Ca5Al5Bi (P-6m2); r²SCAN; shear modulus: 24.7 GPa; Young's modulus: 62.2 GPa; Poisson ratio: 0.26; density: 3.20 g/cm³; hydrostatic bulk modulus: 43.3 GPa; universal anisotropy index: 0.20
CaMg14VO16 (P4/mmm); r²SCAN+U; shear modulus: 125 GPa; Young's modulus: 299 GPa; Poisson ratio: 0.19; density: 3.68 g/cm³; hydrostatic bulk modulus: 162 GPa; universal anisotropy index: 0.07
orthorhombic Cr3MnB4 (Pmm2); r²SCAN; shear modulus: 223 GPa; Young's modulus: 525 GPa; Poisson ratio: 0.18; density: 6.35 g/cm³; hydrostatic bulk modulus: 270 GPa; universal anisotropy index: 0.08
tetragonal Cu2InAlSe4 (I-42m); r²SCAN; shear modulus: 27.0 GPa; Young's modulus: 71.4 GPa; Poisson ratio: 0.32; density: 5.28 g/cm³; hydrostatic bulk modulus: 66.9 GPa; universal anisotropy index: 0.88
ScNbCo2Sb2 (Pmn21); r²SCAN; shear modulus: 85.0 GPa; Young's modulus: 213 GPa; Poisson ratio: 0.25; density: 7.75 g/cm³; hydrostatic bulk modulus: 142 GPa; universal anisotropy index: 0.12
CaAgBi (P63/mmc); r²SCAN+rVV10; shear modulus: 22.1 GPa; Young's modulus: 57.2 GPa; Poisson ratio: 0.29; density: 7.40 g/cm³; hydrostatic bulk modulus: 41.0 GPa; universal anisotropy index: 0.56
rhombohedral NaScSeS (R3m); r²SCAN; shear modulus: 35.0 GPa; Young's modulus: 85.7 GPa; Poisson ratio: 0.22; density: 3.46 g/cm³; hydrostatic bulk modulus: 51.0 GPa; universal anisotropy index: 0.34
Ag4In3Sn2 (C2/m); r²SCAN; shear modulus: 11.5 GPa; Young's modulus: 32.4 GPa; Poisson ratio: 0.41; density: 8.09 g/cm³; hydrostatic bulk modulus: 56.5 GPa; universal anisotropy index: 1.2
La2CrPd3As4 (P-4m2); r²SCAN; shear modulus: 35.4 GPa; Young's modulus: 95.7 GPa; Poisson ratio: 0.35; density: 7.93 g/cm³; hydrostatic bulk modulus: 107 GPa; universal anisotropy index: 0.28
tetragonal Ga2BiSb (P-4m2); r²SCAN+rVV10; shear modulus: 29.7 GPa; Young's modulus: 74.4 GPa; Poisson ratio: 0.25; density: 6.52 g/cm³; hydrostatic bulk modulus: 50.0 GPa; universal anisotropy index: 0.47
Sc2PtSi3 (Fmmm); r²SCAN; shear modulus: 65.0 GPa; Young's modulus: 166 GPa; Poisson ratio: 0.27; density: 5.89 g/cm³; hydrostatic bulk modulus: 111 GPa; universal anisotropy index: 0.67
monoclinic La3Pd4Si2 (C2/m); r²SCAN; shear modulus: 22.8 GPa; Young's modulus: 62.6 GPa; Poisson ratio: 0.38; density: 7.53 g/cm³; hydrostatic bulk modulus: 82.1 GPa; universal anisotropy index: 1.1
orthorhombic HfZrZn (Fmmm); r²SCAN; shear modulus: 33.3 GPa; Young's modulus: 90.9 GPa; Poisson ratio: 0.36; density: 9.46 g/cm³; hydrostatic bulk modulus: 111 GPa; universal anisotropy index: 3.0
CaAgZn2Ga2 (P-3m1); r²SCAN; shear modulus: 34.3 GPa; Young's modulus: 87.2 GPa; Poisson ratio: 0.27; density: 6.14 g/cm³; hydrostatic bulk modulus: 60.9 GPa; universal anisotropy index: 0.59
Ba2LaCu2TaO8 (P4/mmm); r²SCAN; shear modulus: 79.3 GPa; Young's modulus: 200 GPa; Poisson ratio: 0.26; density: 7.41 g/cm³; hydrostatic bulk modulus: 132 GPa; universal anisotropy index: 0.51
tetragonal Sc5P4S (I4/m); r²SCAN; shear modulus: 74.0 GPa; Young's modulus: 179 GPa; Poisson ratio: 0.21; density: 3.40 g/cm³; hydrostatic bulk modulus: 104 GPa; universal anisotropy index: 0.27
triclinic ZnAu2(CN)8·8H2O (P-1); r²SCAN+rVV10; shear modulus: 7.6 GPa; Young's modulus: 20.2 GPa; Poisson ratio: 0.33; density: 2.65 g/cm³; hydrostatic bulk modulus: 16.6 GPa; universal anisotropy index: 3.5
YCo3Ga2 (Cmmm); r²SCAN; shear modulus: 69.5 GPa; Young's modulus: 174 GPa; Poisson ratio: 0.25; density: 7.49 g/cm³; hydrostatic bulk modulus: 116 GPa; universal anisotropy index: 0.10
tetragonal Mn2Fe5Al (I4/mmm); r²SCAN; shear modulus: 58.9 GPa; Young's modulus: 155 GPa; Poisson ratio: 0.32; density: 6.94 g/cm³; hydrostatic bulk modulus: 143 GPa; universal anisotropy index: 6.8
hexagonal Mg3RuIr2Sn3 (P-62m); r²SCAN; shear modulus: 53.2 GPa; Young's modulus: 140 GPa; Poisson ratio: 0.32; density: 9.47 g/cm³; hydrostatic bulk modulus: 123 GPa; universal anisotropy index: 0.15
tetragonal RbGa3 (I-4m2); r²SCAN; shear modulus: 28.5 GPa; Young's modulus: 68.4 GPa; Poisson ratio: 0.20; density: 4.96 g/cm³; hydrostatic bulk modulus: 37.7 GPa; universal anisotropy index: 0.70
tetragonal Ti2MoMn3 (P4/mmm); r²SCAN; shear modulus: 101 GPa; Young's modulus: 257 GPa; Poisson ratio: 0.27; density: 7.51 g/cm³; hydrostatic bulk modulus: 188 GPa; universal anisotropy index: 0.36
ScZnAlGe2 (P3m1); r²SCAN; shear modulus: 49.5 GPa; Young's modulus: 124 GPa; Poisson ratio: 0.25; density: 4.97 g/cm³; hydrostatic bulk modulus: 82.3 GPa; universal anisotropy index: 0.19
cubic TiNiPdGa (F-43m); r²SCAN; shear modulus: 28.3 GPa; Young's modulus: 80.5 GPa; Poisson ratio: 0.42; density: 8.53 g/cm³; hydrostatic bulk modulus: 176 GPa; universal anisotropy index: 9.5
triclinic CaP3 (P-1); r²SCAN; shear modulus: 32.5 GPa; Young's modulus: 81.4 GPa; Poisson ratio: 0.25; density: 2.72 g/cm³; hydrostatic bulk modulus: 53.5 GPa; universal anisotropy index: 2.9
orthorhombic Tm2Ni3B6 (Cmmm); r²SCAN; shear modulus: 151 GPa; Young's modulus: 364 GPa; Poisson ratio: 0.20; density: 8.59 g/cm³; hydrostatic bulk modulus: 203 GPa; universal anisotropy index: 0.06
Ca2ZnFeSi4O12 (C2); r²SCAN+U; shear modulus: 48.5 GPa; Young's modulus: 128 GPa; Poisson ratio: 0.32; density: 3.75 g/cm³; hydrostatic bulk modulus: 112 GPa; universal anisotropy index: 1.8
monoclinic TmP5 (P21/m); r²SCAN; shear modulus: 49.8 GPa; Young's modulus: 122 GPa; Poisson ratio: 0.22; density: 4.51 g/cm³; hydrostatic bulk modulus: 70.9 GPa; universal anisotropy index: 0.35
Cs3SmP2S8 (P21/c); r²SCAN+rVV10; shear modulus: 11.0 GPa; Young's modulus: 28.1 GPa; Poisson ratio: 0.28; density: 3.63 g/cm³; hydrostatic bulk modulus: 21.5 GPa; universal anisotropy index: 0.89
HgGa4Sb4Te (R3m); r²SCAN+rVV10; shear modulus: 29.1 GPa; Young's modulus: 73.7 GPa; Poisson ratio: 0.27; density: 6.15 g/cm³; hydrostatic bulk modulus: 52.9 GPa; universal anisotropy index: 0.53
cubic BaPdGe (P213); r²SCAN; shear modulus: 21.5 GPa; Young's modulus: 57.7 GPa; Poisson ratio: 0.35; density: 6.66 g/cm³; hydrostatic bulk modulus: 62.3 GPa; universal anisotropy index: 0.23
tetragonal LaRhAuSi2 (I-4m2); r²SCAN; shear modulus: 50.5 GPa; Young's modulus: 134 GPa; Poisson ratio: 0.33; density: 8.89 g/cm³; hydrostatic bulk modulus: 129 GPa; universal anisotropy index: 0.93